Computed values

Within B2GP-PLYP-D3(BJ)//ωB97X-D3(BJ), gaseous Si(SiMe3)F3 (name: trifluoro(trimethylsilyl)silane) (remark: not checked against measurements; the ion is at best metastable; a dipole-bound anion wouldn't show in this basis) is found to have an adiabatic electron affinity EA_ad of -0.55 eV.
An In atom (bonded to 5 O and 1 H; to 6 O without the defect; 1.91 Å from the defect) at an O vacancy holding one H (charge +1; as H on metal; the missing O was bonded to 1 In and 3 Zn; nearest metals Zn at 1.9 Å, In at 1.9 Å, Zn at 2.0 Å, Zn at 3.1 Å and Zn at 3.2 Å) in amorphous InGaZnO4 with a low mass density of 4.75 g cm⁻³ was studied in HSE06 on r2SCAN geometries (remark: such values missed their lab check, which had only other elements; a learned potential made the glass), where its ¹¹⁵In NMR quadrupolar coupling parameter C_Q equals -131 MHz.
MoO2Cl2 adsorbed on a full inhibitor layer of bis(dimethylamino)dimethylsilane (bound by SiMe2(NMe2)2 + H* → SiC4H12N* + C2H7N; 0.7 per nm²) on methylated amorphous SiO2 with 2.8 × 10¹⁴ Si-CH3/cm² and 1.4 × 10¹⁴ OH/cm² (SiOCH model) (supercell area of 1.45 nm²) was studied in transition-state theory on optB88-vdW//r2SCAN+rVV10 (remark: not checked against measurements; one patch of a glass that a learned potential made; the slab may have a lower form; with estimated vibrations), where its log10 of the molecular desorption rate constant in s⁻¹ at 250 °C equals 11.6 and its log10 of the molecular desorption rate constant in s⁻¹ at 400 °C equals 12.7.
Within RPBE//rev-vdW-DF2, adsorbed CNH on Si-terminated NbSi2(10-12) (remark: the same calculation in rev-vdW-DF2 missed its lab check) is found to have a formation energy relative to CH4(g), NH3(g) and H2(g) of 1.95 eV.
Within transition-state theory on r2SCAN+rVV10, the reaction SiH4(g) → SiH3* + H* (dissociative adsorption; SiH3 goes to the As atom and H to the Ga atom) at the two atoms of one dimer (bare Ga and bare As) on clean GaAs(001) with α-type c(4×4) reconstruction (dimer located midway along its block, lateral cell area 1.28 nm²) (remark: this method missed its lab check on barriers) is found to have a log₁₀ of the rate of crossing the barrier from the gas, per free site, in s⁻¹, at p = 1 Torr and T = 400 °C of -2.7, a log₁₀ of the rate of crossing the barrier from the gas, per free site, in s⁻¹, at p = 1 Torr and T = 550 °C of -1.6, a log₁₀ of the rate of crossing the barrier from the gas, per free site, in s⁻¹, at p = 1 Torr and T = 700 °C of -0.8, a log10 of the surface reaction rate constant in s⁻¹, starting from the adsorbed state, at 400 °C of 4.3, a log10 of the surface reaction rate constant in s⁻¹, starting from the adsorbed state, at 550 °C of 5.7 and a log10 of the surface reaction rate constant in s⁻¹, starting from the adsorbed state, at 700 °C of 6.7.
Within ωB97M-V/SMD//B3LYP-D4, the third transition state in the aqueous cleavage of the Ge-O bond of Ge(OH)3-OSiH3 (a cluster model of SiGe's oxide) by acetic acid (3 further explicit waters, etchant at 1 mol/L, associative path; at this point: Ge-O breaks) is found to have a Ge–O(leaving group) Wiberg bond index of 0.06, an IAO charge on the central Ge atom of 1.77 e and an IAO charge on the leaving O of -0.90 e.
Within optB88-vdW//rev-vdW-DF2, the reaction RuO3(OH)* → RuO4* + H* on Al-terminated RuAl(100) (remark: this method puts whole depositions too far uphill; the surface itself rearranges) is found to have a ΔE_r (each adsorbed species calculated separately) of 0.00 eV.
gaseous YCp⁺ (doublet, cation of: (cyclopentadienyl)yttrium) was studied in ωB97X-D3(BJ), where its central atom–ligand distance d(Y–C) equals 2.521 Å.
Within rev-vdW-DF2, dmap adsorbed on Al/Ni-terminated NiAl(110) (dmap: 1-dimethylamino-2-propoxide) is found to have a smallest bond length between O of the adsorbate and Al of the surface of 1.90 Å, a smallest bond length between O of the adsorbate and Ni of the surface of 2.20 Å, a smallest bond length between N of the adsorbate and Al of the surface of 2.28 Å, a C–C bond distance in the adsorbate of 1.52 Å, an intra-adsorbate C–O bond length of 1.45 Å and an intra-adsorbate C–N bond length of 1.48 Å.
A P substitutional on Se in 3R-indium(II) selenide (Wyckoff 3a site, 3-fold coordinated by In, mean neighbour distance 2.65 Å) was studied in r2SCAN+rVV10, where its Bader charge of the P atom in charge state 0 equals -0.75 e and its Bader charge of the P atom in charge state -1 equals -0.80 e.
Within DD-r2SCAN, the complex formed by a C self-interstitial and a C self-interstitial in diamond (carbon) (energetically preferred configuration in each charge state) is found to have a lowest of the three principal elastic dipole components, charge -1, Fermi level pinned to the VBM (positive = lattice dilation) of 32.0 eV, an intermediate principal value of the elastic dipole tensor (positive = expansive) for charge state -1, Fermi level at the VBM of 59.8 eV and a highest principal component of the elastic dipole tensor, P_max (charge state -1, Fermi level at the valence band maximum, positive for expansion of the host) of 92.5 eV.
A C atom (bonded to 2 H, C and S) of intact adsorbed EtSH on clean Co(0001) surface (1.19 nm⁻² coverage) was studied in RPBE ΔSCF on r2SCAN+rVV10 geometries (remark: not checked against measurements; at best metastable, as a reacted form is lower), where its core-level C 1s binding-energy shift (relative to C bonded to 2 H, C and S in gaseous EtSH, after adding the adsorbate-free surface's work function) equals -1.60 eV.
the gas-phase dissociative ionization e⁻ + SiF2(NEtMe) → SiF2⁺ + NEtMe + 2 e⁻ was studied in PBE0-D3(BJ)//ωB97X-D3(BJ) (remark: not checked against measurements), where its thermochemical reaction threshold ΔE(0 K) equals 12.70 eV.
CH3CH(CH3)CH3* → CH3C(CH3)CH3* + H* on the Mo/N-terminated β-Mo2N(001) surface was studied in rev-vdW-DF2, where its d_TS(C-H), breaking bond equals 1.55 Å, its modulus of the imaginary harmonic frequency of the transition structure on a rigid slab equals 950 1/cm, its Bader charge on the adsorbate in the transition state (net) equals -0.38 e and its change in forward activation energy on including zero-point energy equals -0.14 eV.
O in an interstitial site at the RuAl(110)–Ti(0001) coincidence boundary (1.26 nm² of interface per solute atom, supercell with 10:18 surface cells, rotation angle 5.3°, in-plane strains in Ti of -2.2% and -4.2%) was studied in r²SCAN (remark: this method missed its lab check; an idealized interface, with no sites tried inside the Ti; a lower, rearranged form isn't counted; the conductor would break within itself first), where its Δ(2γ_int) per solute atom in the Rice-Wang model, solute on the Ti fracture surface (negative = embrittling) equals -1.44 eV and its ΔW_sep (solute on the Ti fracture surface) equals -0.18 J/m^2.
Within r2SCAN on r2SCAN+rVV10 geometries, a free-standing (100) film of 6 cation layers cut from antipolar orthorhombic (Pbca) ZrO2 (indexed on a 10.1 × 5.3 × 5.1 Å cell, with 4 H2O taken up on each face per 27 Å² cell) (remark: not checked against measurements) is found to have a ΔE vs. bulk m-phase (P21/c) and free H2O at 0 K of -209.2 meV per cation and a parent-crystal ΔE vs. bulk monoclinic (P21/c) of 39.8 meV per cation.
Within r2SCAN with HSE06 band edges, interstitial W in zinc-blende AlP (F-43m) (remark: a lower state may be missing) is found to have a zero-phonon transition energy for hole capture by the q = 0 defect of 1.35 eV, a relaxation energy for hole capture in charge state 0 of 0.21 eV, an avg. phonon energy (h⁺ capture at q = 0) of 42 meV, a lower bound on the Huang–Rhys factor S for hole capture in charge state 0 of 4.9, a classical barrier ΔE_b for non-radiative hole capture in the 0 charge state of 1.59 eV and a FWHM at 300 K of the luminescence from hole capture by a centre of charge 0 of 0.27 eV.
Within ωB97M-V/C-PCM//B3LYP-D4, the aqueous cleavage of the Si-O bond of Si(OH)F2-OSi(OH)3 (a cluster model of SiO2) by HF with H3O⁺ (3 further explicit waters, etchant at 1 mol/L, its parts already together, associative path) (remark: this method missed its lab check) is found to have a largest free energy barrier at 25 °C measured from the reactants or any preceding minimum of 46.8 kJ mol⁻¹ and a log10 of the reaction rate per bond in 1/s from the Eyring equation at 25 °C with the preassociated etchant complex at 1 M of 4.6.
wurtzite AlN with B on 8.33% of the cation sites and La on 8.33% of the cation sites (stress-free, one quasi-random Al40B4La4N48 cell) was studied in r²SCAN (remark: the same calculation in r2SCAN+rVV10 missed its lab check), where its ε∞ (E ⊥ c) equals 4.78 and its extraordinary component of the high-frequency dielectric tensor, E ∥ c equals 4.85.
Within transition-state theory on r2SCAN+rVV10, HfCl4 adsorbed on a full inhibitor layer of aniline (bound by aniline + OH* → C6H6N* + H2O; 3.9 per nm²), less one molecule per cell, on amorphous Ta2O5 with 4.7 OH per nm² (1.27 nm² cell, gas at 10 Pa) (remark: not checked against measurements; one patch of a glass that a learned potential made; the slab has a lower form; with estimated vibrations) is found to have a log10 of the fractional coverage of physisorbed or chemisorbed intact molecules in equilibrium with the gas at 250 °C, not counting reactions of -2.7.
Hf0.5Zr0.5O2 in the tetragonal P42/nmc structure with Ba replacing 3.12% of the cations, charge-balanced by vacancies on 1.56% of the O sites (in-plane lattice fixed to the polar phase's (111) plane at +3% biaxial strain, most stable orientation of this phase, one Zr16Hf15BaO63 special quasirandom structure) was studied in r²SCAN (remark: not checked against measurements; the tetragonal cell is distorted, and is tetragonal only on average), where its shortest lattice parameter of the pseudocubic cell equals 5.167 Å, its intermediate pseudocubic lattice parameter equals 5.193 Å and its maximum pseudocubic lattice parameter equals 5.234 Å.
Within LAK on r2SCAN geometries, an O atom (of a hydroxyl; neighbours Zn at 2.02 Å (which has 4 O), In at 2.13 Å (5 O), In at 2.38 Å (5 O); H at 0.970 Å; 0.97 Å from the defect) at interstitial H (charge +1; as a hydroxyl; nearest metals Zn at 2.5 Å, In at 2.5 Å, Zn at 2.7 Å, In at 2.8 Å and Ga at 3.5 Å) in amorphous mixed oxide of indium, gallium and zinc in the atomic proportions 3:1:2 (remark: such values missed their lab check; a learned potential made the glass; includes a lasting rearrangement of the glass) is found to have a ¹⁷O C_Q of -6.35 MHz and a quadrupolar asymmetry of 0.52.
Within optB88-vdW//rev-vdW-DF2, NH* on Al/Sc-terminated Al3Sc(111) (A = 1.16 nm²) (remark: not checked against measurements) is found to have a mean energy of formation per adsorbate from NH3(g) and H2(g) at 0.9 per nm² of -1.31 eV, a mean energy of formation per adsorbate from NH3(g) and H2(g) at 3.4 per nm² of -1.42 eV, a mean energy of formation per adsorbate from NH3(g) and H2(g) at 5.2 per nm² of -1.37 eV, a mean energy of formation per adsorbate from NH3(g) and H2(g) at 6.9 per nm² of -1.35 eV and a mean energy of formation per adsorbate from NH3(g) and H2(g) at 10.3 per nm² of -1.31 eV.
electron-induced ion-pair dissociation of gaseous SF5Br into F⁻ and a weakly bound SF4Br⁺ complex was studied in B2GP-PLYP-D3(BJ)//ωB97X-D3(BJ) (remark: not checked against measurements), where its thermochemical reaction threshold ΔE(0 K) equals 9.35 eV.
The Mo interstitial in monoclinic hafnium(IV) oxide (P21/c) (overall spin moment 0 μB when the defect charge is +6, 1 μB when it is +5) was studied in r²SCAN (remark: an unsure charge correction; one charge would lose its carrier to a band; the host itself traps this carrier about as well; this method missed its lab check), where its (+6/+5) charge transition level above the VBM equals -0.19 eV and its (+6/+5) charge transition level below the CBM equals 4.77 eV.
A Ga atom (bonded to 4 N at 1.93 to 1.96 Å; 1.7 Å into the GaN from the interface at the N face (000-1) of GaN) in a stack of Al2O3 layer on the (0001) surface of GaN was studied in HSE (remark: one small model of the interface; the glass has partly ordered), where its gallium partial atomic charge (IAO scheme, ground state) equals 0.86 e.
Within ωB97X-D3(BJ), gaseous MeNH2⁺ (doublet, cation of: methylamine) is found to have a shortest C–H bond length of 1.091 Å, a longest C–H bond length of 1.113 Å, an interatomic distance d(C-N) of 1.414 Å and a r(N–H) of 1.021 Å.
Within HSE, N occupying the oxygen site in amorphous 1:1:2 In-Ga-Zn oxide (Fermi level at the conduction-band minimum, relative to ½N2 and ½O2) (remark: a learned potential made the glass; not checked against measurements, and a related check on crystals missed; a single hole may be bound too weakly) is found to have a std. dev. of formation energy over sites, q = 0 of 0.19 eV.
Within HSE06-D3(BJ)//r2SCAN+rVV10, the etch step HBr(g) → Br (on 1 Al) + H (on 1 N) (HBr splitting its H-Br bond, starting over Al and N) on bare (10-10)-oriented AlN substrate (in-plane cell area of 0.93 nm²) is found to have a computed pre-reaction bandgap of the thin slab with surface states of 3.89 eV, a highest occupied level of the slab relative to the vacuum level before reaction of -6.34 eV, a lowest unoccupied level of the slab relative to the vacuum level before reaction of -2.45 eV and a computed E_gap (thin slab, incl. surface states, products adsorbed) of 3.73 eV.
the gas-phase dissociative ionization e⁻ + RhCp(C2Me2)(CO) → RhCp(C2Me2)⁺ + CO + 2 e⁻ (C2Me2: 2-butyne) was studied in r2SCAN-D4//ωB97X-D3(BJ) (remark: not checked against measurements), where its thermochemical reaction threshold ΔE(0 K) equals 8.34 eV.
V_O defect in the interface region of a-ZrO2 on a-Al2O3 (4.1 Å into a-ZrO2 from interface 2, 3 Zr neighbors (E_F = E_VBM of a-ZrO2, μ set by O2 molecules)) was studied in HSE (remark: one site in one model; not converged with the cell's size; a lower structure may be missing; not checked against measurements), where its formation energy for a defect charge of +2 equals -2.94 eV.
A Cl atom (bonded to 3 Ir of the surface; one of 2 alike) of reacted Cl2 (split into 2 × Cl (on Ir)) on clean Ir(111) surface (0.98 nm⁻² coverage) was studied in r2SCAN ΔSCF on r2SCAN+rVV10 geometries (remark: not checked against measurements; other products may be lower), where its shift in the chlorine 2p3/2 binding energy with respect to chlorine bonded to chlorine in gaseous Cl2, once the adsorbate-free surface's work function is added equals -3.57 eV, its Cl 2p3/2 core-level shift in the initial-state approximation (referenced to Cl bonded to Cl in gas-phase Cl2, with the pre-adsorption work function added) equals 0.56 eV and its screening contribution to the Cl 2p3/2 binding energy shift vs. Cl bonded to Cl in gaseous Cl2 (adsorbate-free surface work function added) equals -4.13 eV.